Simulation summary

* LaFeCoB2 (I-4m2), neutral Fe vacancy (VFe), 25-atom cell, from the pure elements: r2SCAN+rVV10 formation enthalpy 2.59 eV
* Mn4CuAl5 (P4/mmm), neutral Mn vacancy (VMn) (site 2 of 2), 40-atom cell, from the pure elements: PET-OMat-S (machine-learned potential) formation enthalpy 1.32 eV
* silver indium sulfide (AgInS2) (R3m), neutral In vacancy (VIn), 28-atom cell, from the pure elements: PET-OMat-S (machine-learned potential) formation enthalpy 3.35 eV
* Sr3Al2Hf3O12 (R3), neutral Hf antisite on the Al site (HfAl) (site 2 of 2), 40-atom cell, from the pure elements: GGA-PBEsol formation enthalpy 0.51 eV
* Ge6SSe3Te2 (P1), neutral S interstitial (S_i), 36-atom cell, from the pure elements: r2SCAN-L (remark: doubtful: it includes the strain energy of another functional's geometry) formation enthalpy 1.82 eV
* Hf5Fe2Au (I4/mcm), neutral Au vacancy, 32-atom cell, from the pure elements: r2SCAN-L (remark: doubtful: it includes the strain energy of another functional's geometry) formation enthalpy 2.45 eV
* FeNi3S4 (P-43m), neutral Fe vacancy (VFe), 32-atom cell, from the pure elements: GGA-PBEsol formation enthalpy 2.14 eV
* Nb3Se5 (P1), neutral Se vacancy (VSe) (site 7 of 10), 48-atom cell, Nb-rich: OFR2 (remark: doubtful: it includes the strain energy of another functional's geometry) formation enthalpy 1.69 eV
* Sr2AuAg3Al4 (P-4m2), neutral Al vacancy (VAl) (site 2 of 3), 30-atom cell, from the pure elements: r2SCAN+SOC (remark: doubtful: it includes the strain energy of another functional's geometry) formation enthalpy 1.21 eV
* Ag3Al5 (P2/m), neutral Ag vacancy (VAg) (next to 6 Ag and 6 Al), 32-atom cell, Ag-rich: GGA-PBEsol formation enthalpy 0.80 eV
* TlGe3SbTe5 (Cm), neutral Sb antisite on the Te site (SbTe) (site 1 of 5), 30-atom cell, from the pure elements: PET-OMat-S (machine-learned potential) formation enthalpy 0.74 eV
* Ga8P7As (R3), neutral As-on-Ga antisite (site 3 of 4), 32-atom cell, from the pure elements: GGA-PBEsol formation enthalpy 1.34 eV
* MgCoB (P4/nmm), neutral Co vacancy (VCo), 24-atom cell, from the pure elements: HSE (remark: doubtful: it includes the strain energy of another functional's geometry) formation enthalpy 2.67 eV
* K2SnSe3 (P-1), neutral K vacancy (VK) (6-fold site), 36-atom cell, from the pure elements: SevenNet-0 (machine-learned potential) formation enthalpy 2.59 eV
* Hf2ZrFe9 (R-3m), neutral Hf vacancy (VHf), 36-atom cell, from the pure elements: GGA-PBEsol formation enthalpy 4.19 eV
* RuCo2Cu (P4/mmm), neutral Ru vacancy (VRu), 32-atom cell, from the pure elements: LDA (remark: doubtful: it includes the strain energy of another functional's geometry) formation enthalpy 1.92 eV
* Mn3Al2B2 (Cmmm), neutral Mn vacancy (6-fold site), 35-atom cell, from the pure elements: PET-OMat-S (machine-learned potential) formation enthalpy 1.45 eV
* YZrN2 (P4/mmm), neutral Y vacancy (VY), 32-atom cell, from the pure elements: LDA formation enthalpy 5.39 eV
* Ta5VC3 (P3m1), neutral V-on-Ta antisite (site 3 of 5), 36-atom cell, from the pure elements: HSE (remark: doubtful: it includes the strain energy of another functional's geometry) formation enthalpy 0.57 eV
* In2Ga2BAs5 (Cm), neutral In antisite on the As site (InAs) (site 1 of 5), 50-atom cell, from the pure elements: GGA-PBEsol formation enthalpy 1.32 eV
* LiYbCu2P2 (P-3m1), neutral Yb vacancy (VYb), 24-atom cell, from the pure elements: SevenNet-l3i5 (machine-learned potential) formation enthalpy 4.37 eV
* TiV2Ir (P42/mmc), neutral Ti vacancy (Vac_Ti), 32-atom cell, from the pure elements: r2SCAN+SOC formation enthalpy 2.34 eV
* CsCuSe (Cmcm), neutral Se vacancy (VSe), 36-atom cell, from the pure elements: LDA (remark: doubtful: it includes the strain energy of another functional's geometry) formation enthalpy 3.40 eV
* strontium aluminum niobate (Sr2AlNbO6) (I4/m), neutral O interstitial (O_i), 40-atom cell, from the pure elements: r²SCAN (remark: doubtful) formation enthalpy 1.94 eV